Calculated properties

BaSrCa<sub>2</sub>Zn<sub>2</sub>N<sub>4</sub> in Amm2; LDA; speed of sound (shear waves, polycrystal): 2.565 km s⁻¹; Debye temperature Θ<sub>D</sub> from the average sound velocity: 330.0 K
Ba<sub>3</sub>Ag<sub>4</sub>Sn<sub>2</sub>(010) surface in C2/m, 9.6 Å thick layer; LDA; calculated E<sub>gap</sub>: 0.0 eV